According to LAK on r²SCAN geometries, In-doped wurtzite CdSe (P6₃mc) with In on 2.78% of the Cd sites (4.9×10²⁰ cm⁻³) (neutral dopant repeated periodically, cell clamped at the dopant-free r2SCAN+rVV10 lattice, SO coupling ignored) (remark: the same calculation in HSE06 missed its lab check) has a rise of the absorption edge (undoped host with as many electrons in rigid bands) of 1.159 eV, an optical effective mass (undoped host with as many electrons in rigid bands) of 0.337 m_e and a unscreened plasma energy (undoped host with as many electrons in rigid bands) of 1.41 eV.